DFT results

We ran PBEsol on substitutional lithium on the selenium site (site 2 of 2) in gamma-gallium monoselenide (1 in 14) (remark: doubtful: the moment doesn't fit the electron count, so bands are partly filled on this k-mesh) and found that its total spin magnetic moment of the cell is 0.757 Bohr magnetons and its largest on-site spin moment is 0.136 Bohr magnetons.